DFT results

Calculations on an In-site vacancy (V_In) in zinc-blende InP [F-43m, #216] (charge -2, spin 1/2, about C3v symmetry, nucleus: P with 3 In at 2.51 to 2.53 Å, 4.0 Å from the atom with the most spin, mean of 3 alike) with r2SCAN on HSE06 geometries (remark: the isotropic part lacks core polarization) yield an isotropic ³¹P hyperfine coupling constant of 48.2 MHz and a ³¹P dipolar HFC A_dip (A∥ = A_iso + 2A_dip) of 6.43 MHz.

Calculations on a vacancy of Ga next to a vacancy of P in zinc-blende GaP [F-43m] (charge +2, spin 1, about Cs symmetry, nucleus: P with 4 Ga at 2.36 to 2.37 Å, 3.89 Å from the atom with the most spin, mean of 2 alike) with DD-PBE0 on HSE06 geometries (remark: the isotropic part lacks core polarization) yield an isotropic ³¹P hyperfine coupling constant of 16.4 MHz and a ³¹P dipolar HFC A_dip (A∥ = A_iso + 2A_dip) of 7.86 MHz.

Calculations on a P–O defect pair (P_Si–O_i) in α-quartz SiO2 [P3221, #154] (charge 0, spin 1/2, about C2 symmetry, nucleus: P with 5 O at 1.57 to 1.65 Å, part of the defect, 1.57 Å from the atom with the most spin) with DFT-HSE06 (remark: the isotropic part lacks core polarization) yield an isotropic ³¹P hyperfine coupling constant of -109 MHz and a ³¹P dipolar HFC A_dip (A∥ = A_iso + 2A_dip) of -1.38 MHz.

Calculations on a N–P defect pair (N_C–P_C) in 4H-SiC (4H polytype, charge +1, spin 1/2, on the hexagonal site of C and the hexagonal site of C, about C1 symmetry, nucleus: P with 4 Si at 2.15 to 2.20 Å, part of the defect, 2.2 Å from the atom with the most spin) with PBEsol on HSE06 geometries (remark: sensitive to the k-mesh; the isotropic part lacks core polarization; in a test radical the isotropic part was over 25% off the all-electron value) yield an isotropic ³¹P hyperfine coupling constant of 115 MHz and a ³¹P dipolar HFC A_dip (A∥ = A_iso + 2A_dip) of 3.18 MHz.